First-principles data

Compound	Symmetry	Functional	Lowest optical phonon at the zone centre (negative if imaginary) [cm⁻¹]	Onset of strong absorption (10 per μm) [eV]	Reflectance at 589 nm [%]	Refractive index at 589 nm	Extinction coefficient at 589 nm	Refractive index at 193 nm
PtN$_2$O$_2$	R$\bar{3}$m	rev-vdW-DF2	57.22	2.180	28.55	3.282	0.198	1.456